crystal, functional, remark, result
Σ17 (223)[1-10] symmetric tilt grain boundary in rock-salt TiN, DFT (r2SCAN), -, shortest N-N distance 2.35 Å; shortest N-Ti distance 1.98 Å; shortest Ti-Ti distance 2.50 Å
Σ43 (335)[1-10] symmetric tilt grain boundary in rock-salt ZrN, DFT (r2SCAN), -, shortest N-N distance 2.48 Å; shortest N-Zr distance 2.11 Å; shortest Zr-Zr distance 2.79 Å
the (50-54) twin boundary in WC-type TaN, DFT (r2SCAN), a lower structure may exist, shortest N-N distance 2.58 Å; shortest N-Ta distance 2.00 Å; shortest Ta-Ta distance 2.81 Å